First-principles data

crystal	system	method	remark	¹⁷O C_Q [MHz]	electric-field-gradient (EFG) asymmetry η
amorphous InGaZnO4 of low density (5.53 g/cm³)	O atom (bonded to 1 In, 1 Ga and 2 Zn; 2.80 Å from the defect) at an O vacancy holding one H (charge +1; as H on metal; the missing O was bonded to 1 Ga and 3 Zn; nearest metals Ga at 1.9 Å, Zn at 2.1 Å, Zn at 2.7 Å, Zn at 3.3 Å and Zn at 3.4 Å)	r2SCAN meta-GGA	such values missed their lab check; a learned potential made the glass	1.62	0.64